First-principles data

formula, space group, case, theory, remark, result
AbA BcB AbA BcB AbA polytype of 5-layer MoS2, -, "site order: bottom to top, uppercase = anion", rev-vdW-DF2 with spin-orbit coupling, not checked against measurements, "electrostatic potential offset of layer 2 relative to layer 1 (averaged over each layer's atoms, layers labelled from the bottom) -51.1 mV; electrostatic potential offset of layer 3 relative to layer 2 (averaged over each layer's atoms, layers labelled from the bottom) 60.2 mV; electrostatic potential offset of layer 4 relative to layer 3 (averaged over each layer's atoms, layers labelled from the bottom) -60.2 mV; electrostatic potential offset of layer 5 relative to layer 4 (averaged over each layer's atoms, layers labelled from the bottom) 51.1 mV"
thermal atomic layer deposition of molybdenum from Mo(N(CH3)2)4 and Si2H6 on the Mo(110) surface, -, "doses: 10 Pa for 2 s then 100 Pa for 10 s, with 5 s purges", a mean-field microkinetic model on rev-vdW-DF2 (worse than guessing on published processes), "this model missed its lab check; the model has no sink for the precursor's carbon, so any that stays limits growth; saturation is unsure, as dense layers rebuild the surface; no growth of Mo, with solid C favoured; that may be false, as this functional puts deposition too far uphill; not yet steady", net per-cycle Mo growth at 100 °C 0.00 atoms/nm²
W (tungsten), Im-3m, "step running along the [1-10] direction on the (110) facet, non-reconstructed (7 7 -2) vicinal slab, 1 ML step height, 11.1 Å terrace width", RPBE on rescaled PBEsol geometries, the same calculation in r2SCAN+rVV10 missed its lab check, formation energy per step-edge period 917 meV; step formation energy β per unit length 202.8 meV/Å
Zn/Ta co-substituted wurtzite GaN with cation-site fractions of 33.3% Zn and 16.7% Ta, -, "zero external stress, random alloy modelled by one Ga24Zn16Ta8N48 SQS", DFT (PBEsol), not checked against measurements, c-axis longitudinal speed of sound under open-circuit conditions 6.03 km/s
TiAl, P4/mmm, "slip by 1/2[1-10] on (111), under 2% tensile biaxial strain in the plane", r2SCAN meta-GGA, "not checked against measurements; a lower, probably false magnetic state was set aside", "γus (normal relaxation only) 1007 mJ/m²; fraction of the full slip at which the generalized stacking fault energy peaks, relaxed only along the normal 0.5"
clean GaAs(001)-c(4×4)α, -, "neutral P atom on As's site, 1.28 nm² cell", r2SCAN+rVV10, this method missed its lab check, segregation energy from the eighth atomic layer to the top atomic layer (negative if favourable) 0.32 eV; segregation energy from the eighth atomic layer to the second atomic layer (a fourfold site) (negative if favourable) 0.04 eV; segregation energy from the eighth atomic layer to the second atomic layer (a fourfold site next to two anions) (negative if favourable) 0.11 eV; segregation energy from the eighth atomic layer to the second atomic layer (a threefold site) (negative if favourable) 0.21 eV; segregation energy from the eighth atomic layer to the second atomic layer (a threefold site next to one anion) (negative if favourable) 0.23 eV; segregation energy from the eighth atomic layer to the fourth atomic layer (negative if favourable) -0.06 eV
free-standing (0001) film of 4 cation layers cut from layered hexagonal (P63/mmc) GaN, -, "indices in the a, b, c = 3.3, 3.3, 4.7 Å setting, adsorbate-free", r2SCAN+rVV10, not checked against measurements, interlayer spacing between cation layers 1 and 2 (numbered from the surface with the higher vacuum level) 2.249 Å; interlayer spacing between cation layers 2 and 3 (numbered from the surface with the higher vacuum level) 2.391 Å; interlayer spacing between cation layers 3 and 4 (numbered from the surface with the higher vacuum level) 2.248 Å
calcium rhodium boride Ca2Rh5B4, Fmmm, r2SCAN-optimized geometry with lattice parameters a < b < c, r2SCAN + spin-orbit coupling + Boltzmann transport with a constant relaxation time, the same calculation in r2SCAN missed its lab check on Hall coefficients for a constant mean free path, "ordinary low-field Hall coefficient RH for B ∥ a at 295 K (negative for electrons) 3.96 ×10⁻¹⁰ m³/C; ordinary RH at 295 K (H ∥ b, low-field limit, negative if electron-like) 6.84 ×10⁻¹⁰ m³/C; ordinary Hall coefficient R0 in the low-field limit (T = 295 K, H ∥ c, negative for electrons) 4.72 ×10⁻¹⁰ m³/C; 295 K ordinary Hall coeff. (low field, avg. over directions, − for electrons, + for holes) 5.17 ×10⁻¹⁰ m³/C"